Computed values

formula  space group  system  functional  remark  result
Fr2Ag3I2Br3  C2/m  -  r²SCAN  -  mass density 5.625 g/cm^3; mean distance to the closest neighbouring atom 2.949 angstrom; cell parameter a 16.37 angstrom; unit cell dimension b 4.886 angstrom; lattice constant c 10.33 angstrom; lattice angle β of the conventional cell 115.5 deg
LaY2NC2  P-3m1  -1% biaxial strain in the (0001) plane  r²SCAN  -  atomic volume 16.9 Å^3/atom
K2CsSbO4  I-4  -  LDA  -  effective mass of electrons 0.45 mₑ
MgSc2HfN4  P2/m  uniaxial [100] strain of +3%  r²SCAN-L  -  DOS within ~0.2 eV of EF 0.019 states/eV per atom
MgSc2HfO6  R-3  -  HSE06  -  calculated bandgap energy 6.47 eV
Ba2CaMgC4O12  Pm  -  r²SCAN  -  enthalpy of formation -2.38 eV per atom
YRh4CuGa2  P4/mmm  -  MS0  doubtful: it includes the strain energy of another functional's geometry  enthalpy of formation -0.62 eV per atom
KRbLaYTe2S2  P2/m  -  r²SCAN  doubtful: the cell and its end members may not have kept one structure  KRbLaYTe4–KRbLaYS4 mixing energy (P2/m endmembers as reference) 42.96 meV/atom
MgRuO4  Pnc2  ε_biax = +1.6% in the (001) plane  r²SCAN  -  longest Mg–X distance (X = first-shell neighbor) 2.115 angstrom; lattice strain perpendicular to the (001) planes -1.621 %
RuPt  P4/mmm  +6.75% shear strain between [100] and [001]  PET-OMAD-S (machine-learned potential)  without LO-TO splitting  maximum zone-center phonon frequency (no LO-TO splitting) 234 cm⁻¹
Nb6Cu3Ag  Amm2  ε_biax = -2.25% in the (010) plane  r²SCAN  -  atomic volume 15.8 Å^3/atom
BaAg2Br8  I422  -  optB88-vdW  without LO-TO splitting  maximum zone-center phonon frequency (no LO-TO splitting) 202 cm⁻¹